First-principles data

Q: What does WC give for orthorhombic Cu₂Ta₃NbSb₆ (space group Fmm2, orthorhombic)?
A: The electronic density of states near the Fermi level (within about 0.4 eV) is 0.544 states/eV per atom.

Q: What does r2SCAN+SOC give for a Cu-for-Mo substitution in D019 MoIr₃ (1 in 6)?
A: The electronic density of states near the Fermi level (within about 0.4 eV) is 0.585 states/eV per atom.

Task: estimate the HSEsol result for an Ag-for-Zn substitution in trigonal Ba₃Au₂Zn₂P₄ (space group P3̄m1, trigonal) (1 in 8).
Answer: electronic density of states near the Fermi level (within about 0.4 eV) 0.058 states/eV per atom

Task: estimate the vdW-DF3-opt1 result for Ba2Cd (space group I4/mmm).
Answer: electronic density of states near the Fermi level (within about 0.4 eV) 1.052 states/eV per atom

Task: estimate the HSE06 result for a (100) slab of orthorhombic Ru₃Ir (space group Pmmn, orthorhombic) (4.3 Å film).
Answer: electronic density of states near the Fermi level (within about 0.2 eV) 0.630 states/eV per atom

Task: estimate the PBEsol+DMFT result for cubic Sc₂MnS₄ (space group Fd3̄m, cubic) (remark: not the ground state).
Answer: maximum long-time d-shell magnetic moment in the paramagnetic phase 4.748 Bohr magnetons and largest equal-time local magnetic moment of any d shell 4.775 Bohr magnetons

Q: What does HSE06 give for a (110)-oriented film of NbPdZn₂ (about 8 Å thick (on the ordered crystal's own axes), with Ti for the outermost Nb)?
A: The net magnetic moment μ is 0.27 μB/atom.

Experimentally, BiFeO3 (R3c) has an ordered moment of 3.7 μB (perovskite, for Fe, neutron diffraction).
Q: What does HSE12 give for rhombohedral bismuth ferrite?
A: The calculated largest Eg near the Fermi energy is 4.025 eV, the calculated energy gap between occupied and unoccupied states is 4.025 eV and the largest local spin magnetic moment μ_spin is 4.130 Bohr magnetons.

Task: estimate the HSE06 result for an Al-for-Co substitution in orthorhombic Ca₂CoC₂N₂ (space group Ibam, orthorhombic) (1 in 4).
Answer: electronic density of states near the Fermi level (within about 0.4 eV) 0.170 states/eV per atom

Task: estimate the HSE06 result for a (001) slab of monoclinic La₃Ru₂Cu₄ (space group C2/m, monoclinic) (8.0 Å film).
Answer: calculated Eg 0.00 eV

Q: What does r2SCAN give for the (100) surface of ZrFe4Si2 (space group P42/mnm) (6.8 Å film) (remark: doubtful)?
A: The vacuum work function is 4.54 eV.

Task: estimate the HSE03 result for a neutral missing Mg atom in hexagonal MgScAu₂ (space group P6₃/mmc, hexagonal) (32-atom cell).
Answer: electronic density of states near the Fermi level (within about 0.4 eV) 0.487 states/eV per atom

Q: What does HSE06 give for a neutral missing Cd atom in monoclinic MgCdSeTe (space group Cc, monoclinic) (32-atom cell)?
A: The mean outward NN displacement Δr around the defect is -0.353 angstrom and the maximum displacement of a host atom from its unrelaxed position is 0.880 angstrom.

Task: estimate the r2SCAN result for a (101) slab of tetragonal Mg₂TiAu₃ (space group P4/mmm, tetragonal) (12.0 Å film).
Answer: calculated Eg 0.00 eV

Q: What does PBEsol give for trigonal Ta₅Nb₅C₂N₃ (space group P3m1, trigonal)?
A: The electronic density of states near the Fermi level (within about 0.4 eV) is 0.383 states/eV per atom, the Voigt–Reuss–Hill shear modulus is 128.7 GPa, the Hill-averaged Young's modulus is 331.8 GPa, the elastic stiffness c11 is 457.8 GPa, the elastic stiffness c12 is 145.3 GPa and the elastic stiffness c13 is 175.6 GPa.

Task: estimate the r2SCAN+D3(BJ)-ATM result for the (110) surface of TiS (space group I41md) (11.3 Å film).
Answer: ionization potential 3.23 eV

Q: What does HSE06 give for an O-for-N substitution (next to 4 In and 2 Sc) in monoclinic YSc₄In₃N₈ (space group P2/m, monoclinic) (1 in 16) (remark: doubtful: the run may have ended in a false, metastable or unconverged electronic or spin state)?
A: The calculated largest Eg near the Fermi energy is 2.007 eV and the calculated energy gap between occupied and unoccupied states is 0.000 eV.

Task: estimate the r2SCAN+SOC result for hexagonal TaW₂MoP₄ (space group P6̄m2, hexagonal).
Answer: electronic density of states near the Fermi level (within about 0.2 eV) 0.390 states/eV per atom

Task: estimate the AM05 result for a Cu-for-Zn substitution in tetragonal Sc₂RuZn₄ (space group P4/nmm, tetragonal) (1 in 16) (remark: doubtful: it includes the strain energy of another functional's geometry).
Answer: substitution energy E_sub 0.46 eV

Task: estimate the PBEsol result for a (100) slab of orthorhombic CaMnOS (space group Cmc2₁, orthorhombic) (9.4 Å film) (remark: not the ground state).
Answer: net magnetic moment μ 1.25 μB/atom

Task: estimate the HSE06 result for a (112̄0) slab of rhombohedral ZnInAsTe (space group R3m, rhombohedral) (8.6 Å film).
Answer: electron affinity 3.76 eV

Q: What does v2-sregTM give for orthorhombic MgZnAl₄O₈ (space group Amm2, orthorhombic)?
A: The me* is 0.39 m_e.

Task: estimate the PET-OMat-S (machine-learned potential) result for a two-dimensional structure of monoclinic RhMnSe₄ (space group P2/m, monoclinic) (1 layer) (remark: doubtful: it includes the strain energy of another functional's geometry).
Answer: heat of formation -0.41 eV atom⁻¹

Task: estimate the vdW-DF2 result for trigonal AgAl₅ (space group P3m1, trigonal).
Answer: electronic density of states near the Fermi level (within about 0.4 eV) 0.367 states/eV per atom

Q: What does r2SCAN give for a (001) slab of orthorhombic NbVSi (space group Pnma, orthorhombic) (7.9 Å film)?
A: The vacuum work function is 4.24 eV.

Task: estimate the HSE06 result for a sheet of TiMnS4 (space group P2/m) (2 layers).
Answer: net magnetic moment μ 0.50 μB/atom

Task: estimate the PET-OMat-S+D3(BJ) (machine-learned potential) result for trigonal Rb₂KRhCl₆ (space group P3̄m1, trigonal).
Answer: volume per atom 31.9 Å³ per atom

Task: estimate the PBEsol result for HfZrMo4O16 (space group C2).
Answer: heat of formation -2.42 eV atom⁻¹

Task: estimate the r2SCAN result for a C-for-O substitution in modified-fluorite ruthenium dioxide (1 in 16).
Answer: substitution energy E_sub 4.57 eV

Q: What does r2SCAN give for a (112̄0) slab of rhombohedral ordered Cd₀.₆Hg₀.₄Se (space group R3m, rhombohedral) (8.6 Å film)?
A: The calculated smallest valence-to-conduction band gap at the same k-point is 1.325 eV.

Task: estimate the r2SCAN result for Au2ZnAt4 (space group I-42m).
Answer: me* 0.07 m_e

Q: What does HISS give for a neutral missing La atom in double perovskite La₂NiPtO₆ (40-atom cell) (remark: doubtful)?
A: The calculated largest Eg near the Fermi energy is 2.262 eV, the calculated energy gap between occupied and unoccupied states is 0.996 eV, the total spin magnetic moment of the cell is 5 Bohr magnetons and the largest local spin magnetic moment μ_spin is 1.726 Bohr magnetons.